- Ge2H4O2SSe in #7: HSE06+D3 mean distance from the Ge site to its 2 nearest neighbours 1.515 Å